Simulation summary

Within LAK, LaIrP (I41md, tetragonal) (r2SCAN structure) is found to have a mean Fermi velocity vF of 4.19 ×10⁵ m/s. A Ga atom (bonded to 3 O at 1.80 to 1.83 Å and 1 F at 1.86 Å; bonded to the added F; 3.6 Å into the amorphous InGaZnO4 from the interface) at an O vacancy with added 2 F (charge 0; 2.9 Å into the amorphous InGaZnO4 from the interface) in a stack of amorphous SiO2 on amorphous InGaZnO4 (model 2) was studied in HSE06 ΔSCF (remark: atoms' shifts narrowly missed their lab check; one small model of the interface; includes a wider rearrangement of the stack), where its Ga 2p CLS vs. the same atom with the defect absent equals 0.48 eV. Within DFT-r2SCAN, tetragonal (P42/nmc) ZrO2 with Y on 12.5% of the cation sites and compensating vacancies on 3.12% of the O sites, with the dopants clustered on neighbouring sites (stress-free, Zr28Y4O62 cell) (remark: not checked against measurements) is found to have a calculated band gap Eg (counting any defect levels) of 4.20 eV. The reaction NH3(g) → NH2* + H* (dissociative adsorption; NH2 goes to the Si atom and H to the C atom) at an atom of a step's edge and the lower terrace's nearest (bare C and bare Si) on 4H-polytype SiC, (0001) surface with bilayer steps, remaining dangling bonds terminated by H (2.62 nm² cell) was studied in r2SCAN+rVV10, where its ZPE(adsorbed state before reaction) − ZPE(separated reactants) equals 0.03 eV and its zero-point vibrational energy (ZPVE) correction to the reaction energy of the product relative to the separated reactants equals 0.10 eV. Within RPBE//rev-vdW-DF2, breakdown of CH3CH(CH3)NCCHNC(CH3)CH3 already adsorbed on Co/Si-terminated CoSi(100) into CH3CH(CH3)NCCHN* and CH3CCH3* (remark: not checked against measurements) is found to have a ΔrE for separately adsorbed species of 0.09 eV. an extra In atom in organosilicate glass (SiCOH) with one methyl group to each Si (charge 0, mean over cells' lowest sites) was studied in PBEsol on r2SCAN geometries (remark: not checked against measurements; the glass is a bond-switching model), where its solution energy with respect to elemental bulk In equals 2.40 eV and its solution energy relative to a free In atom equals -0.33 eV. layered hexagonal (held flat) GaN with La on 8.33% of the cation sites (clamped to the wurtzite phase's (0001) plane at +2% biaxial strain, one quasi-random Ga44La4N48 cell) was studied in r2SCAN+rVV10 (remark: not checked against measurements), where its energy relative to the wz film equals 431.5 meV per formula unit. Within r2SCAN+rVV10, the reaction Si-CH3 + H2 → Si-H + CH4 of one molecule with one Si-CH3 bond in methylated silica glass (SiCOH) with three Si atoms per methyl group (simulation cell Si30C10O55H30) (at one 1.84 Å bond picked as typical, with the attacked Si bonded to 3 O and 1 C, and the leaving C to 3 H and 1 Si at angles of 111°, 111° and 111° to the bond) (remark: this method missed its lab check on reaction energies; the glass is a bond-switching model) is found to have a reaction free energy ΔG (T = 25 °C, p = 1 bar for each gas, byproduct desorbed into the gas) of 0.12 eV, a reaction free energy ΔG (T = 400 °C, p = 1 bar for each gas, byproduct desorbed into the gas) of 0.08 eV and a reaction free energy ΔG (T = 900 °C, p = 1 bar for each gas, byproduct desorbed into the gas) of 0.09 eV. A vacancy of In next to a vacancy of P in zinc-blende InP (F-43m) (charge -1, spin 1/2, about C3v symmetry, nucleus: In with 3 P at 2.53 to 2.54 Å, with the most spin, mean of 3 alike) was studied in DFT-HSE06 (remark: this charge is never the stable one), where its spin density integrated over the atom's Voronoi cell equals 0.207 electrons, its PAW-sphere s spin population of the atom equals 0.017 electrons, its atomic p spin population ρp (PAW sphere) equals 0.091 electrons and its d-orbital spin population in the atom's PAW sphere equals 0.004 electrons. O-vacancy defect near the interface of an amorphous Al2O3 film on amorphous InGaZnO4 (5.1 Å into the amorphous Al2O3 from interface 2, total charge +1, reaction: H in the O vacancy → the vacancy + H on a nearby anion) was studied in HISS + transition-state theory with a kT/h prefactor (remark: one path at one site in one model; not checked against measurements), where its order of magnitude, log10(k/s⁻¹), of the forward rate with zero-point vibrational energy correction at 125 °C equals -13.7, its order of magnitude, log10(k/s⁻¹), of the forward rate with zero-point vibrational energy correction at 400 °C equals -2.6, its log10 k_−1 (k_−1 in s⁻¹, reverse step, ZPE-corrected) at 125 °C equals 8.3 and its log10 k_−1 (k_−1 in s⁻¹, reverse step, ZPE-corrected) at 400 °C equals 10.4. the reaction C2F3⁺(g) → CF2(g) + CF⁺(g) (parent molecule: trifluorovinyl radical) was studied in ωB97M-V//ωB97X-D3(BJ) (remark: not checked against measurements; a ground state's spin is unsure), where its dissociation energy D_0 equals 1.90 eV. Within DFT-r2SCAN, a Ga atom (neighbours O at 1.79, 1.81, 1.87 and 1.88 Å; nearest metal Ga at 2.94 Å; 2.78 Å from the defect) at interstitial H (charge +1; as a hydroxyl; nearest metals Zn at 2.5 Å, Zn at 2.5 Å, In at 2.5 Å, Ga at 2.8 Å and Ga at 2.8 Å) in amorphous indium gallium zinc oxide with an atomic ratio of In:Ga:Zn = 4:2:3 (remark: such values missed their lab check; a learned potential made the glass) is found to have a ⁷¹Ga quadrupole coupling constant (C_Q) of -21.5 MHz and a quadrupolar asymmetry of 0.84.